DFT results

At the LDA level, Ti3Cu3S8 (R-3m) shows a density of states within about 0.4 eV of the Fermi level of 0.408 states/eV per atom. At the r2SCAN+SOC level, SrMgPt2Zn (#119) shows a density of states within about 0.4 eV of the Fermi level of 0.341 states/eV per atom. At the TASK level, molybdenum diphosphide (#4) shows a density of states within about 0.4 eV of the Fermi level of 0.150 states/eV per atom. At the LAK level, Cd substituting for Ti in Ti2AlC MAX phase (P63/mmc) (1 in 16) shows a density of states within about 0.4 eV of the Fermi level of 0.414 states/eV per atom.